We ran transition-state theory on rev-vdW-DF2//r²SCAN+rVV10 on tricarbonyl(trimethylenemethane)ruthenium adsorbed on a full inhibitor layer of 3-hexyne (bound by hexyne + H* → C6H11*; 3.1 per nm²), less one molecule per cell, on TiN(111), with a full layer of O in the places of the next N, and H on one O in three (1.62 nm² cell, gas at 10 Pa) (remark: not checked against measurements; with estimated vibrations) and found that its log₁₀ of the equilibrium fractional surface coverage of the undissociated molecule at 250 °C, reactions excluded is -10.6. When H2 adsorbed on methylated amorphous SiO2 (a model of SiOCH), with 2.8 Si-CH3 and 1.4 OH per nm², carrying the product of O-H* + Ru(dmpd)2 → O-Ru(dmpd)* + Hdmpd (1.45 nm² surface unit cell, gas-phase pressure of 10 Pa) is calculated with transition-state theory on ωB97M-V//r²SCAN+rVV10 (remark: not checked against measurements; one patch of a glass that a learned potential made; the precursor's own reaction is doubtful; the slab may have a lower form), the log₁₀ of the equilibrium fractional surface coverage of the undissociated molecule at 250 °C, reactions excluded is -5.5. We ran transition-state theory on ωB97M-V//r²SCAN+rVV10 on (cyclopentadienyl)tris(dimethylamido)zirconium adsorbed on a full inhibitor layer of (dimethylamino)trimethylsilane (bound by SiMe3(NMe2) + H* → SiC3H9* + C2H7N; 2.5 per nm²) on non-crystalline HfO$_2$ with 6.7 surface OH groups per square nanometer (1.19 nm² surface unit cell, gas-phase pressure of 10 Pa) (remark: not checked against measurements; one patch of a glass that a learned potential made; with estimated vibrations) and found that its log₁₀ of the equilibrium fractional surface coverage of the undissociated molecule at 250 °C, reactions excluded is -7.1. When HfCl4 adsorbed on a full inhibitor layer of phenylphosphonic acid (bound by PhPO3H2 → PC6H6O3* + ½ H2; 2.0 per nm²), less one molecule per cell, on W(110) (clean surface) (1.48 nm² surface unit cell, gas-phase pressure of 10 Pa) is calculated with transition-state theory on r²SCAN+rVV10 (remark: not checked against measurements; with estimated vibrations), the log₁₀ of the equilibrium fractional surface coverage of the undissociated molecule at 250 °C, reactions excluded is 0.0. We ran transition-state theory on r²SCAN+rVV10 on tricarbonyl(trimethylenemethane)ruthenium adsorbed on a full inhibitor layer of butanoic acid (bound by nPrCOOH → C4H7O2* + ½ H2; 6.3 per nm²) on Ru(0001) (clean surface) (1.57 nm² surface unit cell, gas-phase pressure of 10 Pa) (remark: not checked against measurements; with estimated vibrations) and found that its log₁₀ of the equilibrium fractional surface coverage of the undissociated molecule at 250 °C, reactions excluded is -11.1. We ran transition-state theory on optB88-vdW//r²SCAN+rVV10 on H2O adsorbed on a full inhibitor layer of octylphosphonic acid (bound by OctPO3H2 → PC8H18O3* + ½ H2; 5.4 per nm²) on bare Cu(111) (1.48 nm² cell, gas at 10 Pa) (remark: r2SCAN+rVV10 missed its lab check on layers' densities and losses; includes a rearrangement of the surface) and found that its log₁₀ of the equilibrium fractional surface coverage of the undissociated molecule at 250 °C, reactions excluded is -12.4.